DFT results

According to r2SCAN, the (110) face of cubic SrPd3O4 [Pm-3n, cubic] (terminated by half a layer of SrO2 over Pd) has a Δz of surface O (positive away from the slab center) of -0.16 Å and a Δz of surface Sr (positive away from the slab center) of 0.02 Å.
At the r2SCAN level, the (100) face of orthorhombic SrMgO2 [Pnma, orthorhombic] (terminated by Mg (out of SrMg) over half a layer of O, Sr (out of SrMg), O, O, SrMg, 2 O, SrMg and O) shows a Δz of surface Mg (positive away from the slab center) of -0.22 Å.
According to r²SCAN with HSE06 band edges, a Si-on-As substitution in monoclinic CaMg(AsO4)F [C2/c, monoclinic] (remark: further charges may be stable) has a (1-/0) CTL above the VBM of 1.56 eV and a (1-/0) CTL below the CBM of 4.76 eV.
At the r2SCAN level, monoclinic BeSiAsP [Cc, monoclinic] shows a formation enthalpy of -0.37 eV/atom.
At the r2SCAN level, the (11-20) face of rhombohedral uranium oxide tetrafluoride [R3m, rhombohedral] (terminated by 2 F over F, from the bulk band edges) shows an electron affinity χ of 6.87 eV.
At the r2SCAN level, dilute-limit Cu incorporation in tetragonal AlTiN2 [P4/mmm, tetragonal] (remark: it replaces Al; with a chemical potential of -2.23 eV for the replaced atom) shows an E_sol relative to the pure solute element of -0.70 eV.
According to r2SCAN, a neutral vacant Ti site in cubic Ti3VN4 [Pm-3m, cubic] (Ti-rich) has a formation energy of the unrelaxed defect of 4.46 eV and a total moment difference (final − initial) of 0.0 Bohr magnetons.
According to r²SCAN with HSE06 band edges, a vacant Si site in orthorhombic Cu8SiSe6 [Pmn21, orthorhombic] (remark: By its imaginary polar vibration the perfect crystal would distort at 0 K, and these numbers are for the undistorted form) has an unpaired electron number in the q = +2 state of 0.00, an unpaired electron number in the q = -2 state of 0.00 and an unpaired electron number in the q = -3 state of 1.
At the r²SCAN with HSE06 band edges level, a Rb interstitial in tetragonal Rb3PdH5 [P4/mbm, tetragonal] (in equilibrium with the phases into which the crystal would decompose) (remark: further charges may be stable) shows a midgap formation energy of 0.48 eV.
At the r²SCAN with HSE06 band edges level, a Zr interstitial in triclinic Y4Zr3O12 [P-1, triclinic] shows a (0/1+) CTL above the VBM of 4.93 eV, a (0/1+) CTL below the CBM of 0.90 eV, a (1-/0) CTL above the VBM of 5.18 eV, a (1-/0) CTL below the CBM of 0.64 eV, a (2-/1-) CTL above the VBM of 5.76 eV and a (2-/1-) CTL below the CBM of 0.07 eV.
At the r²SCAN with HSE06 band edges level, a N-on-O substitution in pyrite-type zinc dioxide shows a zero-phonon line energy E_ZPL for capture of an electron by the defect with charge 0 of 2.38 eV, a lattice relaxation energy for electron capture by the 0 charge state of 1.09 eV, an average phonon energy ⟨ħω⟩ for electron trapping at a defect of charge 0 of 84 meV, a lower-bound Huang-Rhys factor for capture of an electron by the defect with charge 0 of 13.0, a classical nonradiative multiphonon (NMP) barrier for electron capture in charge state 0 of 0.38 eV and a luminescence band maximum for radiative capture of an electron by the defect with charge 0 of 1.29 eV.
According to r²SCAN+rVV10, the (110) face of tetragonal Ca11Bi10 [I4/mmm, tetragonal] (terminated by half a layer of Bi over 2 Bi and Ca4Bi2) has a vacuum work function of 4.45 eV.
At the CCSD(T) embedded in RPA+ level, migration of the W interstitial in elemental silicon (diamond-cubic, neutral charge state) (remark: At the highest saddle the closed shell isn't the lowest electronic state; If the spin changes on the way, to 2 unpaired electrons, the barrier in r2SCAN could be as low as 2.33 eV; If the spin changes on the way, to 2 unpaired electrons, the barrier in HSE06 could be as low as 2.27 eV; If the spin changes on the way, to 4 unpaired electrons, the barrier in r2SCAN in the smaller cell could be as low as 2.49 eV) shows an energy barrier for migration in three dimensions of 2.78 eV.
According to r²SCAN+rVV10, the (010) surface of C6H12Cl2GeSe2 [Cmc21] (ending in H over GeCSe2, from the bulk band edges) has an ionisation energy of 4.60 eV.
According to r²SCAN with HSE06 band edges, a N-on-O substitution in orthorhombic Bi2GeO5 [Cmc21, orthorhombic] (site 4a at 0 0.42 0.77) has a zero-phonon line energy E_ZPL for capture of an electron by the defect with charge 0 of 2.46 eV, a lattice relaxation energy for electron capture by the 0 charge state of 0.66 eV, an average phonon energy ⟨ħω⟩ for electron trapping at a defect of charge 0 of 62 meV, a lower-bound Huang-Rhys factor for capture of an electron by the defect with charge 0 of 10.7, a classical nonradiative multiphonon (NMP) barrier for electron capture in charge state 0 of 1.22 eV and a luminescence band maximum for radiative capture of an electron by the defect with charge 0 of 1.80 eV.
At the r2SCAN level, the (110) surface of SrAu2O4 [I41/a] (ending in half a plane of Au over O, from the bulk band edges) shows an electron affinity χ of 4.53 eV.